Task: estimate the DFT-PBEsol result for GaLaSe₂ (P2₁/m) (remark: without LO-TO splitting).
Answer: highest-frequency Γ mode without LO–TO splitting 219 cm^-1

Task: estimate the PET-OMAD-S (machine-learned potential) result for BaCuGaPd (R3m) (+3% biaxial strain in the (0001) plane, other dimensions held) (remark: without LO-TO splitting).
Answer: highest-frequency Γ mode without LO–TO splitting 170 cm^-1

Task: estimate the DFT-PBEsol result for RhPdCuAl (F-43m) (+1% biaxial strain in the (111) plane) (remark: without LO-TO splitting).
Answer: highest-frequency Γ mode without LO–TO splitting 298 cm^-1

Task: estimate the rVV10 result for MgS₂Sn (P6₃mc) (remark: without LO-TO splitting).
Answer: highest-frequency Γ mode without LO–TO splitting 365 cm^-1